Simulation summary

Cr1 Ga2 O8 Sb1 (Cmmm) by r2SCAN+U => shear modulus 112 GPa, Young's modulus 288 GPa, Poisson ratio 0.28, density 6.00 g/cm³, hydrostatic bulk modulus 216 GPa, universal anisotropy index 1.2
Mg2 Na3 O6 Sb1 (C2/m) by r²SCAN => hole mass (at 9° from c) 4.3 m_e, hole mass (at 9° from the normal to the bc plane) 6.2 m_e, hole mass (along b) 8.5 m_e
K2 Pa1 Se3 (C2/m) by r2SCAN+rVV10 => largest spin moment within a sphere 0.99 μB
Be1 K1 Mn1 S3 (Cmcm) by r2SCAN shifted to the HSE06 gap => computed onset above band gap 0.96 eV, onset of direct absorption at 10 per μm 2.38 eV, direct absorption at 589 nm 0.31 per μm, efficiency of an ideal solar cell 0.5 μm thick by direct absorption 14.6 %
Y6GeSe2S3 (C2/m) by r²SCAN => mean Bader basin volume (Y) 15.7 Å³, mean Bader basin volume (Ge) 33.2 Å³, mean Bader basin volume (Se) 31.2 Å³, mean Bader basin volume (S) 28.0 Å³
Ag3 Ba6 Ir1 (P21/c) by r²SCAN => states at the Fermi level 0.61 per eV per atom
Cs1 Fe2 Ge1 I8 (P1) by r2SCAN+U+rVV10 => mean Bader charge (Cs) 0.85 e, mean Bader charge (Fe) 1.09 e, mean Bader charge (Ge) 0.77 e, mean Bader charge (I) -0.47 e
Gd1 Ge1 Sc1 (I4/mmm) by r²SCAN => formation energy -0.85 eV/atom
YNbFe4 (F-43m) by r²SCAN => computed band gap 0.00 eV
K4 Pu3 S8 Sb1 (R-3m) by r2SCAN+rVV10 => band centre from the valence band top (filled shells, Sb 5s) -8.22 eV, electrons per atom (filled shells, Sb 5p) 2.2, electrons per atom (filled shells, S 3p) 4.8, band centre from the valence band top (filled shells, S 3p) -2.88 eV
SrS2O6 (R3) by r2SCAN+rVV10 => mean Bader charge (Sr) 1.73 e, mean Bader charge (S) 3.30 e, mean Bader charge (O) -1.39 e
Cu3 O4 Sr1 (Pm-3n) by r2SCAN shifted to the HSE06 gap => refractive index at long wavelengths 2.65, electronic permittivity 7.03, refractive index at 589 nm 3.03, onset of direct absorption at 1 per μm 2.66 eV, computed onset above band gap 0.37 eV, onset of direct absorption at 10 per μm 2.74 eV
Ca1 Mn2 O6 Zr1 (R3) by r2SCAN+U shifted to the HSE06 gap => refractive index at long wavelengths 2.59, electronic permittivity 6.72, refractive index at 589 nm 2.99, birefringence at long wavelengths 0.084, birefringence at 589 nm 0.944, onset of direct absorption at 1 per μm 1.79 eV
B1 C1 Rh6 Y2 (Fm-3m) by r²SCAN => absorption of a small sphere in water (400 to 700 nm) 11 μm²/μm³, absorption of a small sphere in water (700 to 1350 nm) 2.6 μm²/μm³
Ir1 La1 Sc1 (Pnma), 193Ir Mössbauer spectrum by r²SCAN => isomer shift against Ir metal (Ir) 2.42 mm/s
Fe4 La3 Si4 (I-43m) by r²SCAN => plasma frequency 1.29 eV, rms Fermi velocity 1.07 ×10⁵ m/s, resistivity times mean free path 37.5 ×10⁻¹⁶ Ω m²
SrCu3S3 (P63/m) by r²SCAN => permittivity at 633 nm (ε1) 3.1, permittivity at 633 nm (ε2) 0.75
Ca2 Co1 N2 Ni1 (Pmmm) by r²SCAN => largest spin moment within a sphere 1.38 μB
Ag1 K3 O9 Pu2 (P-3m1) by r2SCAN+U => computed band gap 1.12 eV
Ba2 F1 O3 Sc1 (I4mm) by r²SCAN => electron mass (in the ab plane) 0.53 m_e, electron mass (along c) 0.70 m_e
Cu1 La2 (Cmcm) by r²SCAN => reflectance (450 nm) 58 %, reflectance (550 nm) 66 %, reflectance (633 nm) 68 %, reflectance (650 nm) 68 %
BaCu6Te6Se (P2) by r²SCAN => nearest neighbours (Cu–Se) 2.38 Å, nearest neighbours (Cu–Te) 2.56 Å, nearest neighbours (Ba–Cu) 3.60 Å
Pd2 Rh1 Te6 (P-31m) by r2SCAN+rVV10 => unscreened plasma energy of free electrons 4.61 eV, least unscreened plasma energy over polarisations 4.00 eV, lowest plasmon 18.51 eV, plasmonic quality −ε1/ε2 at 633 nm 0.38, sunlight absorbed by an opaque piece 33 %, daylight through a 10 nm film 19 %
Ag3 K1 O2 (Ibam) by r²SCAN => hole mass (along a) 0.58 m_e, hole mass (along c) 0.69 m_e, hole mass (along b) 2.2 m_e
Ba2 Rh2 Si1 Sn1 (P4mm) by r2SCAN+rVV10 => net spin moment (with spin-orbit coupling) 0.81 μB per formula unit
C17H10N2O4 (P-1) by r2SCAN+rVV10 => electron density of states mass 10 m_e, effective density of conduction states at 300 K 8.3e+20 per cm³, distance to the next conduction band 0.16 eV, hole mass 7.0 m_e, hole density of states mass 6.3 m_e, effective density of valence states at 300 K 4e+20 per cm³
B2 Ba1 Ni1 O5 (P1) by r2SCAN+U => distance to the next valence band of its spin 0.30 eV
Y6AgGa2 (Immm) by r²SCAN => bulk modulus 56 GPa
ordered Ga0.6Al0.4 (P-1) by r²SCAN => formation energy 0.11 eV/atom
Cr4 Nb1 Zr1 (F-43m) by r²SCAN => formation energy 0.16 eV/atom
Cs2PtCl4 (P4/mmm) by r2SCAN+rVV10 => mean Bader charge (Cs) 0.87 e, mean Bader charge (Pt) 0.56 e, mean Bader charge (Cl) -0.57 e
Mg3Sc2UN6 (C2/m) by r²SCAN => mean Bader basin volume (Mg) 5.0 Å³, mean Bader basin volume (Sc) 8.6 Å³, mean Bader basin volume (U) 14.3 Å³, mean Bader basin volume (N) 15.3 Å³